[r²SCAN ΔSCF] amorphous In-Ga-Zn oxide (In:Ga:Zn = 3:1:2), Zn atom (neighbours O at 1.99, 2.06, 2.09 and 2.44 Å; H at 1.71 Å; nearest metal Zn at 2.85 Å; 1.71 Å from the defect) at interstitial H (charge -1; as H on metal; nearest metals Zn at 1.7 Å, In at 1.9 Å, In at 2.8 Å, Zn at 3.0 Å and Zn at 3.2 Å) (remark: not checked against measurements; a learned potential made the glass; usually not the lowest form at this charge; includes a lasting rearrangement of the glass; without the cell's charged background, about 0.2 eV higher per unit of positive charge): Zn 2p XPS binding energy shift vs. the mean over Zn atoms in the defect-free film = 0.53 eV
[LAK ΔSCF on r²SCAN geometries] am-InGaZnO4, Zn atom (neighbours O at 1.93, 2.02, 2.02 and 2.03 Å; nearest metal In at 2.94 Å; 2.39 Å from the defect) at an O vacancy (charge +2; the missing O was bonded to 2 Ga and 1 Zn; nearest metals Ga at 2.3 Å, Zn at 2.4 Å, Ga at 2.4 Å, Ga at 3.1 Å and In at 3.5 Å) (remark: not checked against measurements; a learned potential made the glass; without the cell's charged background, about 0.2 eV higher per unit of positive charge): Zn 2p XPS binding energy shift vs. the mean over Zn atoms in the defect-free film = 0.44 eV
[r²SCAN ΔSCF] zinc monoxide, fluorine–nitrogen defect pair (F_O–N_O), charge 0, atom: Zn with 1 N at 1.88 Å, 2 O at 1.96 Å and 1 F at 2.32 Å, 1.9 Å from the defect (remark: such values missed their lab check, which had only other elements): EB(Zn 2p) − EB(Zn 2p, perfect crystal) = -0.02 eV, Zn 2p BE shift due to initial-state effects, relative to the perfect lattice = 0.29 eV, final-state term of the Zn 2p CLS (referenced to the defect-free bulk) = -0.31 eV
[r²SCAN ΔSCF] amorphous oxide with a metal composition of In:Ga:Zn = 5:1:3, Zn atom (neighbours O at 1.88, 1.97, 1.98 and 2.17 Å; nearest metal In at 2.90 Å; 3.97 Å from the defect) at interstitial H (charge +1; as a hydroxyl; nearest metals In at 2.5 Å, In at 2.5 Å, In at 3.0 Å, In at 3.0 Å and In at 3.0 Å) (remark: not checked against measurements; a learned potential made the glass; without the cell's charged background, about 0.2 eV higher per unit of positive charge): Zn 2p XPS binding energy shift vs. the mean over Zn atoms in the defect-free film = 0.20 eV
[LAK ΔSCF on r²SCAN geometries] amorphous oxide with a metal composition of In:Ga:Zn = 1:2:1, Zn atom (neighbours O at 1.92, 1.92, 2.08 and 2.09 Å; nearest metal In at 3.21 Å; 2.5 Å from the defect) at interstitial H (charge +1; as a hydroxyl; nearest metals Zn at 2.5 Å, Zn at 2.5 Å, Zn at 2.5 Å, Ga at 3.2 Å and Ga at 3.2 Å) (remark: not checked against measurements; a learned potential made the glass; without the cell's charged background, about 0.2 eV higher per unit of positive charge): Zn 2p XPS binding energy shift vs. the mean over Zn atoms in the defect-free film = 0.37 eV
[r²SCAN ΔSCF] amorphous oxide with a metal composition of In:Ga:Zn = 2:1:3, Zn atom (neighbours O at 1.91, 1.94, 2.00 and 2.03 Å; nearest metal Ga at 2.90 Å; 2.27 Å from the defect) at an O vacancy (charge +2; the missing O was bonded to 1 In and 2 Zn; nearest metals Zn at 2.2 Å, Zn at 2.3 Å, In at 2.4 Å, Zn at 3.1 Å and In at 3.1 Å) (remark: not checked against measurements; a learned potential made the glass; without the cell's charged background, about 0.2 eV higher per unit of positive charge): Zn 2p XPS binding energy shift vs. the mean over Zn atoms in the defect-free film = 0.13 eV
[LAK ΔSCF on r²SCAN geometries] amorphous oxide with a metal composition of In:Ga:Zn = 1:1:4, Zn atom (neighbours O at 1.92, 1.96 and 1.98 Å; H at 1.74 Å; nearest metal Zn at 2.80 Å; 1.74 Å from the defect) at an O vacancy holding one H (charge +1; as H on metal; the missing O was bonded to 4 Zn; nearest metals Zn at 2.0 Å, Zn at 2.0 Å, Zn at 2.0 Å, Zn at 3.0 Å and Zn at 3.4 Å) (remark: not checked against measurements; a learned potential made the glass; without the cell's charged background, about 0.2 eV higher per unit of positive charge): Zn 2p XPS binding energy shift vs. the mean over Zn atoms in the defect-free film = 0.26 eV
[r²SCAN ΔSCF] amorphous In-Ga-Zn oxide (In:Ga:Zn = 1:3:6), Zn atom (with a share of the trapped electrons; neighbours O at 2.02, 2.05 and 2.07 Å; nearest metal Zn at 2.51 Å; 5.13 Å from the defect) at interstitial H (charge -1; as a hydroxyl; nearest metals Zn at 2.5 Å, Zn at 2.6 Å, Zn at 2.7 Å, Ga at 2.8 Å and Ga at 2.8 Å) (remark: not checked against measurements; a learned potential made the glass; metals trap two of the electrons, and in HSE06 such forms are almost never as stable as charge +1; without the cell's charged background, about 0.2 eV higher per unit of positive charge): Zn 2p XPS binding energy shift vs. the mean over Zn atoms in the defect-free film = 0.17 eV
[HSE06 ΔSCF on r²SCAN geometries] a-In-Zn-O (cation ratio In:Zn = 1:1), nearest metal to an H on metal at interstitial H (charge -1) (remark: not checked against measurements; a learned potential made the glass; without the cell's charged background, about 0.2 eV higher per unit of positive charge; some sites may ionize in a larger cell; some sites include a lasting rearrangement of the glass; most sites probably have a lower form): Zn 2p BE shift vs. the defect-free film's Zn mean (average of 10 Zn sites) = -0.01 eV, lowest Zn 2p chemical shift from the mean zinc binding energy in the defect-free film (10 sites where the atom is zinc) = -0.45 eV, maximum ΔEB(Zn 2p) over 10 Zn-occupied sites, referenced to the mean for Zn in the defect-free film = 0.41 eV, Zn 2p core-level binding energy shift relative to the Zn average in the defect-free film, averaged over the 7 sites bonded to 3 O and 1 H = 0.04 eV, Zn 2p core-level binding energy shift relative to the Zn average in the defect-free film, averaged over the 3 sites bonded to 4 O and 1 H = -0.13 eV
[HSE06 ΔSCF on r²SCAN geometries] amorphous oxide with a metal composition of In:Ga:Zn = 2:1:2, Zn atom (neighbours O at 2.05, 2.09, 2.10, 2.18 and 2.20 Å; nearest metal Zn at 3.00 Å), quenched, defect-free, sample ID 2 (remark: not checked against measurements; a learned potential made the glass): Zn 2p XPS binding energy shift vs. the mean over Zn atoms in the defect-free film = 0.40 eV
[HSE06 ΔSCF on r²SCAN geometries] a-Ga-Zn-O (cation ratio Ga:Zn = 1:5), Zn atom (with a share of the trapped electrons; neighbours O at 1.94 and 2.00 Å; nearest metal Zn at 2.43 Å; 2.22 Å from the defect) at an O vacancy holding one H (charge -1; as H on metal; the missing O was bonded to 4 Zn; nearest metals Zn at 1.7 Å, Zn at 2.1 Å, Zn at 2.2 Å, Zn at 2.7 Å and Ga at 3.1 Å) (remark: not checked against measurements; a learned potential made the glass; it may ionize in a larger cell; metals trap two of the electrons, and in HSE06 such forms are almost never as stable as charge +1; without the cell's charged background, about 0.2 eV higher per unit of positive charge): Zn 2p XPS binding energy shift vs. the mean over Zn atoms in the defect-free film = -0.70 eV
[HSE06 ΔSCF on r²SCAN geometries] gallium mononitride, zinc–vacancy defect pair (Zn_Ga–v_N), charge +2, atom: Zn with 3 N at 1.93 to 1.94 Å, part of the defect (remark: such values missed their lab check, which had only other elements): Zn 2p core-level binding energy shift relative to substitutional Zn on the Ga site in charge state -1 = 2.12 eV
[r²SCAN ΔSCF] a-In-Zn-O (cation ratio In:Zn = 1:3), Zn atom (neighbours O at 1.94, 1.98 and 2.04 Å; H at 1.72 Å; nearest metal Zn at 2.60 Å; 1.72 Å from the defect) at interstitial H (charge -1; as H on metal; nearest metals Zn at 1.7 Å, Zn at 1.8 Å, Zn at 2.5 Å, Zn at 2.6 Å and Zn at 3.0 Å) (remark: not checked against measurements; a learned potential made the glass; usually not the lowest form at this charge; includes a lasting rearrangement of the glass; without the cell's charged background, about 0.2 eV higher per unit of positive charge): Zn 2p XPS binding energy shift vs. the mean over Zn atoms in the defect-free film = 0.29 eV
[HSE06 ΔSCF] amorphous HfO2 on amorphous InGaZnO4, Zn atom (bonded to 4 O at 1.85 to 2.10 Å; 2.1 Å from the defect's centre; 1.4 Å into the amorphous HfO2 from the interface) at an O vacancy with added 2 F (charge 0; 0.8 Å into the amorphous HfO2 from the interface) in a stack (remark: atoms' shifts narrowly missed their lab check; one small model of the interface; includes a wider rearrangement of the stack; atoms move off their sites; the band offset between the layers probably has the wrong sign): Zn 2p BE shift (reference: mean peak position inside the amorphous InGaZnO4, defect absent) = -0.37 eV
[r²SCAN ΔSCF] amorphous In-Ga-Zn oxide (In:Ga:Zn = 5:1:6), Zn atom (neighbours O at 2.00, 2.00, 2.02, 2.05 and 2.44 Å; nearest metal Zn at 2.90 Å; 2.25 Å from the defect) at an O vacancy (charge +2; the missing O was bonded to 2 In and 2 Zn; nearest metals Zn at 2.3 Å, In at 2.4 Å, Zn at 2.5 Å, In at 2.6 Å and Zn at 3.0 Å) (remark: not checked against measurements; a learned potential made the glass; without the cell's charged background, about 0.2 eV higher per unit of positive charge): Zn 2p XPS binding energy shift vs. the mean over Zn atoms in the defect-free film = 0.42 eV
[LAK ΔSCF on r²SCAN geometries] amorphous oxide with a metal composition of In:Ga:Zn = 1:3:2, Zn atom (with a share of the trapped electrons; neighbours O at 1.95, 2.08 and 2.08 Å; nearest metal Ga at 2.38 Å; 2.48 Å from the defect) at interstitial H (charge -1; as a hydroxyl; nearest metals Zn at 2.4 Å, Zn at 2.5 Å, Ga at 2.5 Å, Zn at 2.8 Å and In at 3.1 Å) (remark: not checked against measurements; a learned potential made the glass; metals trap two of the electrons, and in HSE06 such forms are almost never as stable as charge +1; includes a lasting rearrangement of the glass; without the cell's charged background, about 0.2 eV higher per unit of positive charge): Zn 2p XPS binding energy shift vs. the mean over Zn atoms in the defect-free film = 0.12 eV
[r²SCAN ΔSCF] amorphous oxide with a metal composition of In:Ga:Zn = 1:1:2, metal atom (of those within 4 Å) whose 1s level changes most at an O vacancy (charge +2) (remark: not checked against measurements; a learned potential made the glass; without the cell's charged background, about 0.2 eV higher per unit of positive charge; some sites include a lasting rearrangement of the glass): Zn 2p BE shift vs. the defect-free film's Zn mean (average of 9 Zn sites) = 0.73 eV, lowest Zn 2p chemical shift from the mean zinc binding energy in the defect-free film (9 sites where the atom is zinc) = 0.53 eV, maximum ΔEB(Zn 2p) over 9 Zn-occupied sites, referenced to the mean for Zn in the defect-free film = 0.95 eV
[HSE06 ΔSCF] a-Al2O3/a-In3GaZn2O8 stack, Zn atom (bonded to 4 O at 1.93 to 2.03 Å; 2.4 Å from the defect's centre; 1.9 Å into the amorphous In3GaZn2O8 from the interface) at an O vacancy with added 2 H (charge +4; 2.0 Å into the amorphous In3GaZn2O8 from the interface) in a stack (remark: atoms' shifts narrowly missed their lab check; one small model of the interface; includes a wider rearrangement of the stack; the passivant doesn't stay bonded at the defect): Zn 2p BE shift (reference: mean peak position inside the amorphous In3GaZn2O8, defect absent) = 1.32 eV
[HSE06 ΔSCF] amorphous HfO2 on amorphous In3GaZn2O8, Zn atom (bonded to 4 O at 1.96 to 2.00 Å and 1 Ag at 2.59 Å; bonded to the added Ag; 2.7 Å into the amorphous In3GaZn2O8 from the interface) at interstitial Ag (charge +1; 0.5 Å into the amorphous In3GaZn2O8 from the interface) in a stack (remark: atoms' shifts narrowly missed their lab check; one small model of the interface; includes a wider rearrangement of the stack; atoms move off their sites): Zn 2p BE shift (reference: mean peak position inside the amorphous In3GaZn2O8, defect absent) = 0.41 eV
[LAK ΔSCF on r²SCAN geometries] amorphous In-Ga-Zn oxide (In:Ga:Zn = 2:1:1), Zn atom (neighbours O at 1.91, 1.91 and 1.98 Å; H at 1.74 Å; nearest metal Zn at 3.03 Å; 1.74 Å from the defect) at an O vacancy holding one H (charge +1; as H on metal; the missing O was bonded to 3 In and 1 Zn; nearest metals Zn at 1.9 Å, In at 2.1 Å, In at 2.5 Å, In at 2.6 Å and Zn at 3.5 Å) (remark: not checked against measurements; a learned potential made the glass; without the cell's charged background, about 0.2 eV higher per unit of positive charge): Zn 2p XPS binding energy shift vs. the mean over Zn atoms in the defect-free film = 0.26 eV
[r²SCAN ΔSCF] amorphous oxide with a metal composition of In:Ga:Zn = 4:2:3, Zn atom (neighbours O at 1.95, 1.96, 2.04 and 2.17 Å; nearest metal Zn at 2.84 Å; 1.99 Å from the defect) at an O vacancy (charge +2; the missing O was bonded to 1 In, 1 Ga and 1 Zn; nearest metals Zn at 2.0 Å, Ga at 2.5 Å, In at 2.5 Å, Zn at 3.2 Å and Ga at 3.6 Å) (remark: not checked against measurements; a learned potential made the glass; without the cell's charged background, about 0.2 eV higher per unit of positive charge): Zn 2p XPS binding energy shift vs. the mean over Zn atoms in the defect-free film = 1.10 eV
[HSE06 ΔSCF on r²SCAN geometries] amorphous In-Ga-Zn oxide (In:Ga:Zn = 1:4:1), Zn atom (neighbours O at 1.91, 1.97, 2.11, 2.31 and 2.41 Å; nearest metal Ga at 2.86 Å), defect-free, quenched sample 1 (remark: not checked against measurements; a learned potential made the glass): Zn 2p XPS binding energy shift vs. the mean over Zn atoms in the defect-free film = 0.66 eV
[r²SCAN ΔSCF on HSE06 geometries] a-SiO2/a-InGaZnO4 stack (model 2), Zn atom (bonded to 5 O at 1.91 to 2.20 Å; 1.2 Å into the amorphous InGaZnO4 from the interface) in a stack (remark: atoms' shifts narrowly missed their lab check; one small model of the interface): Zn 2p chemical shift from the average binding energy in the bulk-like region of the amorphous InGaZnO4 = -0.21 eV
[LAK ΔSCF on r²SCAN geometries] a-Ga-Zn-O (cation ratio Ga:Zn = 1:2), Zn atom (neighbours O at 1.92, 1.99 and 2.02 Å; H at 1.64 Å; nearest metal Zn at 2.90 Å; 1.64 Å from the defect) at interstitial H (charge -1; as H on metal; nearest metals Zn at 1.6 Å, Zn at 1.7 Å, Zn at 2.9 Å, Ga at 3.0 Å and Zn at 3.2 Å) (remark: not checked against measurements; a learned potential made the glass; usually not the lowest form at this charge; without the cell's charged background, about 0.2 eV higher per unit of positive charge): Zn 2p XPS binding energy shift vs. the mean over Zn atoms in the defect-free film = 0.27 eV